{"formula": "Zr₂RuPd", "sg": "No. 123", "xc": "r²SCAN", "stiffness coefficient c11 [GPa]": 244, "stiffness coefficient c12 [GPa]": 121, "stiffness coefficient c13 [GPa]": 143, "stiffness coefficient c33 [GPa]": 208, "stiffness coefficient c44 [GPa]": 45.3, "stiffness coefficient c66 [GPa]": 41.4}